Computed values

compound & space group & method & remark & result \\
\hline
Mn8Si & I4/mmm & DFT-r2SCAN & - & cell parameter a 7.387 Å; cell length c 3.488 Å \\
In4AgAu3As8 & P-1 & PET-MAD-S 1.6 (machine-learned potential) & doubtful: it relaxed to a cell whose proportions differ from the given one's by over 8% & arithmetic mean of the Voigt and Reuss shear moduli 21.51 GPa; Hill Young's modulus E_H 55.86 GPa; highest zone-center phonon frequency of the computed cell 247.6 cm⁻¹; energy of mixing ΔE_mix (reference states: InAuAs2 and InAgAs2, both in space group C2/m) -2.740 meV/atom; isotropic Poisson ratio (VRH) 0.298; polycrystalline longitudinal sound velocity 3.051 km s⁻¹ \\